Computed values

Calculations on SnFe4Se3S2 in P1, No. 1 with r2SCAN+rVV10 yield a net magnetization of 0.00 μB/atom.

With SCAN, we obtain for BaMg2Sb2 in P-3m1 a net magnetization of 0.00 μB/atom.

With r2SCAN meta-GGA, we obtain for MoAlYN4 in Cmcm, No. 63 a net magnetization of 0.00 μB/atom.

With r2SCAN+U+rVV10, we obtain for GeW2O7 in P21/c, No. 14 (remark: the magnetic order is undecided) a net magnetization of 0.00 μB/atom.

Calculations on RuTi2O in P-6m2, No. 187 with r2SCAN meta-GGA yield a net magnetization of 0.00 μB/atom.

Calculations on MnMo3 in P4/mmm, No. 123 with r2SCAN meta-GGA yield a net magnetization of 0.47 μB/atom.

Calculations on Ta3N4 in Cmcm, No. 63 with r2SCAN meta-GGA yield a net magnetization of 0.00 μB/atom.

Calculations on FeO3 in I222 with r2SCAN+U yield a net magnetization of 0.00 μB/atom.